First-principles data

4H-silicon carbide, sulfur–carbon complex (S(C)–C(i)), 4H polytype, charge +1, spin 1/2, on the hexagonal site of C, about C1 symmetry, nucleus: C with 1 C at 1.42 Å and 2 Si at 1.73 to 1.97 Å, part of the defect and with the most spin by HSE06 -> principal ¹³C hyperfine value (smallest in size) -8.55 MHz, principal ¹³C hyperfine value (middle in size) -10.3 MHz, principal ¹³C hyperfine value (largest in size) 134 MHz, core-polarization part of the isotropic ¹³C hyperfine coupling -55.2 MHz